Crystal  Case  Method  Remark  Result
decomposition of surface-bound AlF3 to surface-bound AlF2 and fluorine adatom on Ru(0001)  -  rev-vdW-DF2  this method puts whole depositions too far uphill  reaction energy (each species adsorbed separately) 0.88 eV
amorphous form of In2O3  In atom (bonded to 5 O and 1 H; to 6 O without the defect; 1.97 Å from the defect) at an O vacancy holding two H (charge 0; as two H on metals; the missing O was bonded to 4 In; nearest metals In at 2.0 Å, In at 2.2 Å, In at 2.3 Å, In at 2.6 Å and In at 3.7 Å)  DFT-r2SCAN  such values missed their lab check, which had only other elements; a learned potential made the glass; the sign means little, as η is near 1  quadrupole coupling C_Q of ¹¹⁵In -244 MHz; field-gradient asymmetry η 0.91
OH-terminated amorphous HfO2 (6.7 OH nm⁻²)  reaction C6H11O* + H2O → C6H12O + OH* at a full inhibitor layer of 3-hexyne (bound by hexyne + H* → C6H11*; 2.5 per nm²), 1.19 nm² of surface per supercell  HSE06-D3(BJ)//r2SCAN+rVV10  r2SCAN+rVV10 missed its lab check on layers' densities and losses; one patch of a glass that a learned potential made  activation barrier (from the adsorbed state) 0.91 eV; transition-state energy (relative to the separated reactants) 0.02 eV; reaction energy (from the separated reactants to the adsorbed products) -0.04 eV; reaction energy (from the separated reactants to the separated products) 0.60 eV; desorption energy of the gaseous product 0.65 eV
Si(100)-2×1 saturated with one OH and one H per dimer (OH groups aligned on one side of the row)  band of the antisymmetric Mo-O stretch of O bonded to Mo (one mode per cell) at the reacting site after the step O-H* + MoO2Cl2 → O-MoO2Cl* + HCl, computational cell 1.2 nm² in area  r2SCAN+rVV10  the product may have lower forms  harmonic wavenumber 978 cm-1; harmonic wavenumber with D in place of H 977 cm-1